Crystal & System & Functional & Remark & ²⁷Al nuclear quadrupole coupling constant (NQCC) [MHz] & Site spin magnetisation (Voronoi-cell integration) [electrons] \\
\hline
wurtzite AlN & aluminum-site strontium (SrAl), charge 0, spin 1/2, about Cs symmetry, nucleus: Al with 4 N at 1.86 to 1.93 Å, 1.93 Å from the atom with the most spin & PBEsol on HSE06 geometries & - & 7.87 & 0.003 \\
α-Al$_{2}$O$_{3}$ & aluminum-site sodium (NaAl), charge +1, spin 3/2, about C3 symmetry, nucleus: Al with 6 O at 1.78 to 2.03 Å, 1.96 Å from the atom with the most spin, mean of 3 alike & PBEsol on HSE06 geometries & the ground state is unsure & 4.62 & -0.004 \\